Computed values

Ca<sub>4</sub>Cd (No. 87); LDA; lowest optical phonon at the zone centre (negative if imaginary): 88.61 cm⁻¹
MgRh<sub>6</sub>Si<sub>4</sub> (No. 187); HSE06; formation energy: -1.03 eV/atom
AgV<sub>2</sub>Ga<sub>4</sub> (No. 139); r²SCAN; density: 7.451 g/cm³; lattice constant a: 6.453 Å; mean distance from the Ag site to its 4 nearest neighbours: 2.620 Å
Zr<sub>4</sub>CN<sub>3</sub> (No. 47); PBEsol; formation energy: -1.71 eV/atom
Tl<sub>2</sub>PbICl<sub>3</sub> (No. 8); PBEsol; formation energy: -0.97 eV/atom
ZrS<sub>2</sub> (No. 166), biaxially strained by -1% in the (0001) plane; rev-vdW-DF2; volume: 22.5 Å³/atom
delafossite CuInO2 (R-3m); PBEsol; theoretical band gap: 0.36 eV
LiFeF<sub>6</sub> (No. 148), [0001], [11-20] shear strain component = +3.6%; evGW0@r²SCAN; theoretical band gap: 6.46 eV
InB<sub>4</sub>P<sub>5</sub> (No. 44); SevenNet-0 (machine-learned potential); formation energy: -0.22 eV/atom
HgTl2PbCl4 (C2/m), -1% biaxial strain in the (100) plane; HSE06; theoretical band gap: 2.42 eV
ordered CaOBr<sub>0.5</sub>Cl<sub>0.5</sub> (No. 12); optB88-vdW (remark: doubtful); electron effective mass: 1.42 m_e
ordered BaSrTiTe<sub>3.5</sub>Se<sub>0.5</sub> (No. 1); PBEsol; transverse speed of sound in a polycrystal: 1.441 km/s; elastic Debye temperature: 148.0 K